Calculated properties

SevenNet-0 (machine-learned potential) gives Mo₃Al₈ in #12 (-1% uniaxial strain along [010]) (remark: doubtful: it relaxed to a cell whose proportions differ from the given one's by over 8%) an average volume per atom of 15.2 Å³/atom.